According to r²SCAN, the (104) tetragonal In3CuMg4 surface [P4/mmm] has a work function of 3.86 eV.
According to rev-vdW-DF2, mitrofanovite Pt3Te4 has a formation energy of -0.36 eV/atom.
According to G0W0@r2SCAN, orthorhombic NiSc2S [Cmcm] has a lifetime of electrons at 2 eV by G0W0 of 3.5 fs, an inelastic mean free path of electrons at 2 eV by G0W0 of 0.89 nm, an inelastic mean free path of electrons at 5 eV by G0W0 of 0.3 nm, a lifetime of holes at 2 eV by G0W0 of 4.0 fs and an inelastic mean free path of holes at 2 eV by G0W0 of 0.5 nm.
At the r2SCAN+rVV10 level, cubic TiMg6O8 [Fm-3m] shows a highest vibration at Γ, without the longitudinal shift of 672 cm⁻¹, a scattering efficiency of the strongest Raman line between 700 and 1400 cm⁻¹ of 0.0 10⁻⁹ per cm and steradian and a scattering efficiency of all the Raman lines between 700 and 1400 cm⁻¹, longitudinal ones aside of 0.0 10⁻⁹ per cm and steradian.
At the r2SCAN+rVV10 level, tetragonal SnIn2AuBa [I4mm] shows a volume of 27.6 Å³/atom.
At the r2SCAN, from the optical spectrum level, monoclinic Nb2Se [C2/m] shows a plasma energy of the free electrons of 2.45 eV.
According to r²SCAN, orthorhombic Ni2LaCa [Amm2] has a ratio of the second-greatest to the greatest of the three principal plasma energies of 0.95, a share of sunlight that a flat surface absorbs of 43 %, a transmittance of daylight through a film 10 nm thick of 25 %, a plasmonic quality −ε1/ε2 at 633 nm of 0.00, a reflectance at 633 nm of 53 % and a contrast of the reflectance between polarisations at 633 nm of 10 points.
At the r²SCAN level, trigonal Tl2AuPd [P-3m1] shows a formation energy of -0.14 eV/atom.
At the r2SCAN+U level, CaLaFeSbO6 [P21] shows a lowest optical vibration at Γ of 91 cm⁻¹.
As measured, AgInTe2 (I-42d) has a thermal conductivity of 1.55 W/(m K) (chalcopyrite). According to Boltzmann equation in PET-MAD, on a structure that the potential relaxed and DFT didn't, tetragonal AgInTe2 (silver indium telluride) [I-42d] (temperature: 300) has a mean lattice thermal conductivity at 300 K by the Boltzmann equation in a learned potential of 1.74 W/(m K), a lattice thermal conductivity in its best direction at 300 K by the Boltzmann equation in a learned potential of 1.78 W/(m K), a lattice thermal conductivity in its worst direction at 300 K by the Boltzmann equation in a learned potential of 1.72 W/(m K), a ratio of the best direction's lattice thermal conductivity to the worst's at 300 K by the Boltzmann equation in a learned potential of 1.03, a mean lattice thermal conductivity with one isotope of each element at 300 K by the Boltzmann equation in a learned potential of 1.74 W/(m K) and a mean width of the phonons, as a share of their frequency, at 300 K by the Boltzmann equation in a learned potential of 5.70 %.
At the HSE level, rhombohedral BaTa2O11P2 [R-3c] shows a volume of 14.1 Å³/atom.
At the r2SCAN with the coupling to phonons level, monoclinic NiHo2Si [P21/m] shows a Sommerfeld coefficient γ in r2SCAN, with any correction for spin-orbit coupling of 3.22 mJ/(mol K²).
At the HSE level, Ag3AsS4 [Pmn21] shows a theoretical least direct gap of 1.65 eV, a density of 4.74 g/cm³ and an energy above competing phases of -10 meV/atom.
At the PBEsol+U, on the structure from r2SCAN+U level, WMo2O6 [P42/mnm] shows an electronic permittivity of 6.76.
At the r²SCAN level, rhombohedral BaTl2O2 [R-3m] shows a shear modulus of 11 GPa and a Young's modulus of 30 GPa.
According to r²SCAN, monoclinic Au2Ca5 [C2/c] has a shear modulus of 12 GPa and a Young's modulus of 32 GPa.